Computed values

LDA gives CoCuAl₂ [Cmmm, no. 65] a lowest q = 0 optical phonon frequency ν_opt (minus sign if imaginary) of -61.27 1/cm.
PBE predicts that GaAl4Sb5 [R3m] has a lowest q = 0 optical phonon frequency ν_opt (minus sign if imaginary) of 34.73 1/cm.
MACE-MPA-0 (machine-learned potential) gives aluminum niobate [Pbcn, no. 60] a lowest q = 0 optical phonon frequency ν_opt (minus sign if imaginary) of 68.59 1/cm.
PET-OMat-S (machine-learned potential) predicts that La3Sc [P63/mmc] has a lowest q = 0 optical phonon frequency ν_opt (minus sign if imaginary) of 28.81 1/cm.
PET-OMat-S (machine-learned potential) predicts that Li₂AgP [P6₃/mmc, no. 194] has a lowest q = 0 optical phonon frequency ν_opt (minus sign if imaginary) of 45.21 1/cm.
PBEsol gives ordered Mg₀.₂₅Hg₀.₂₅Zn₀.₅S [P3m1, no. 156] a lowest q = 0 optical phonon frequency ν_opt (minus sign if imaginary) of 26.06 1/cm.
MACE-MPA-0 (machine-learned potential) predicts that molybdenum diphosphide [C2/m, no. 12] has a lowest q = 0 optical phonon frequency ν_opt (minus sign if imaginary) of 143.2 1/cm.
PBEsol gives InGa₅As₆ [P31m, no. 157] a lowest q = 0 optical phonon frequency ν_opt (minus sign if imaginary) of 50.83 1/cm.
MACE-MPA-0 (machine-learned potential) predicts that PtPb4 [Ccce] has a lowest q = 0 optical phonon frequency ν_opt (minus sign if imaginary) of 29.68 1/cm.
PET-MAD-S 1.6 (machine-learned potential) predicts that SrHfSbBi [R3m, no. 160] has a lowest q = 0 optical phonon frequency ν_opt (minus sign if imaginary) of 89.69 1/cm.
PBEsol gives Ta₂NbC₃ [Immm, no. 71] a lowest q = 0 optical phonon frequency ν_opt (minus sign if imaginary) of 126.0 1/cm.
PBE predicts that TaW₃ [R3̄m, no. 166] has a lowest q = 0 optical phonon frequency ν_opt (minus sign if imaginary) of 138.6 1/cm.